formula, space group, system, functional, result, lab value
Co12Pt17, I-43m, -, r²SCAN, density 16.78 g/cm³; energy above competing phases 69 meV/atom; cohesive energy 5.36 eV/atom; states at Fermi level 0.71 per eV per atom, -
trigonal In2 O3, "P-3m1, No. 164", no spin, r2SCAN+rVV10, density 6.65 g/cm³; cohesive energy 4.41 eV/atom; states at Fermi level 0.023 per eV per atom, "In2 O3 (cubic, Ia-3): density = 7.18 g/cm³ (298 K), cohesive energy = 2152 kJ/mol (atomization energy at 0 K)"
orthorhombic Ga2 N4 Si1 Zn1, "Pmn2_1, No. 31", -, r²SCAN, density 5.53 g/cm³; energy above competing phases 1 meV/atom; cohesive energy 4.66 eV/atom, -
tetragonal Ag2 Cd1 S4 Si1, "I-42m, No. 121", -, r²SCAN, density 4.51 g/cm³; energy above competing phases 14 meV/atom; cohesive energy 3.47 eV/atom, -
La5Si4, P6/mmm, -, r²SCAN, density 5.48 g/cm³; energy above competing phases 27 meV/atom; cohesive energy 5.00 eV/atom; states at Fermi level 0.79 per eV per atom, La5Si4 (P41212): density = 5.372 g/cm³ (X-ray)
La3MgO, Pm-3m, -, r2SCAN+rVV10, density 5.72 g/cm³; energy above competing phases -32 meV/atom; cohesive energy 4.80 eV/atom; states at Fermi level 0.70 per eV per atom, -
tetragonal Ag1 Li2 S4 Sb1, "I-42m, No. 121", -, r²SCAN, density 3.45 g/cm³; energy above competing phases 0 meV/atom; cohesive energy 3.26 eV/atom, -
L12 Ni3Pd, Pm-3m, -, r²SCAN, density 9.99 g/cm³; cohesive energy 4.48 eV/atom; states at Fermi level 1.24 per eV per atom, -
monoclinic ordered CoSn0.5Ge0.5, "P2_1/c, No. 14", -, r²SCAN, density 8.69 g/cm³; energy above competing phases 83 meV/atom; cohesive energy 4.09 eV/atom, -
monoclinic Ga1 Ru3, "C2/m, No. 12", -, r²SCAN, density 11.37 g/cm³; energy above competing phases 84 meV/atom; cohesive energy 5.51 eV/atom; states at Fermi level 0.87 per eV per atom, -
rhombohedral O6 Pt1 Sr4, "R-3c, No. 167", -, r²SCAN, density 6.52 g/cm³; energy above competing phases -83 meV/atom; cohesive energy 5.21 eV/atom, -
CsNb3O6, R-3c, -, r2SCAN+rVV10, density 4.99 g/cm³; cohesive energy 6.44 eV/atom, -